Calculated properties

| Formula | Space group | System | Functional | Formation energy [eV per atom] |
|---|---|---|---|---|
| Hg₃In₆P₇Se₂ | Imm2, No. 44 | - | r2SCAN+rVV10 | -0.24 |
| Cu₂ZnGeO₄ | P2/m, No. 10 | - | DFT (r2SCAN) | -1.26 |
| SnGe₂O₆ | P3̄1m, No. 162 | - | hybrid DFT (HSE06) | -1.67 |
| Li₂Mo₆N₉H | P3m1, No. 156 | - | DFT (r2SCAN) | -0.67 |
| Ni₅Ge₄O₁₃ | C2, No. 5 | - | r2SCAN+U | -1.57 |
| MgZrOsSn | F4̄3m, No. 216 | - | DFT (r2SCAN) | -0.31 |
| NaCa₂Ga₂N₂F | P4/nmm, No. 129 | - | DFT (r2SCAN) | -1.35 |
| LaVO3 | Pnma | - | r2SCAN+U | -3.27 |
| PdPt2Te3 | P63/mmc | - | r2SCAN+rVV10 | -0.25 |
| MgSiTeO₆ | P4₂nm, No. 102 | - | hybrid DFT (HSE06) | -1.95 |
| Zn5GeAs2S4 | P-4m2 | - | DFT (r2SCAN) | -0.71 |
| CaOsB₂ | Pnma, No. 62 | - | DFT (r2SCAN) | -0.31 |
| LiTaFe₂Si₂ | P3̄m1, No. 164 | - | DFT (r2SCAN) | -0.23 |
| TlMnAuO5 | Pbam | - | r2SCAN+U | -0.99 |
| Sc₄Ge₂O₄Te | C2/c, No. 15 | no spin | DFT (r2SCAN) | -2.61 |
| Pa₂CBi | R3̄m, No. 166 | - | DFT (r2SCAN) | -0.39 |